Simulation summary

Ba3Hf2SnO9 (P-3m1) / DFT (PBEsol) / calculated band gap 4.25 eV